{"formula": "Y₃AlS₆", "sg": "Pnnm", "xc": "Boltzmann equation in r2SCAN", "share of the lattice thermal conductivity that is tunnelling between modes at 300 K by the Boltzmann equation in r2SCAN [%]": 44.38, "ratio of the best direction's lattice thermal conductivity to the worst's at 300 K by the Boltzmann equation in r2SCAN": 2.50, "lattice thermal conductivity in r2SCAN at 300 K in the worst direction [W/(m K)]": 0.69, "mean width of the phonons, as a share of their frequency, at 300 K by the Boltzmann equation in r2SCAN [%]": 7.81, "mean lattice thermal conductivity at 300 K by the Boltzmann equation in r2SCAN [W/(m K)]": 1.05}
{"formula": "ordered Mg₀.₂₅Zn₀.₇₅Te", "sg": "I4̄2m", "xc": "Boltzmann equation in r2SCAN+rVV10", "share of the lattice thermal conductivity that is tunnelling between modes at 300 K by the Boltzmann equation in r2SCAN [%]": 0.72, "ratio of the best direction's lattice thermal conductivity to the worst's at 300 K by the Boltzmann equation in r2SCAN": 1.03, "lattice thermal conductivity in its worst direction at 300 K by the Boltzmann equation in r2SCAN [W/(m K)]": 12.57, "mean width of the phonons, as a share of their frequency, at 300 K by the Boltzmann equation in r2SCAN [%]": 1.04, "mean lattice thermal conductivity at 300 K by the Boltzmann equation in r2SCAN [W/(m K)]": 12.84, "mean lattice thermal conductivity in r2SCAN with dispersion forces at 300 K in grains of 20 nm [W/(m K)]": 1.98}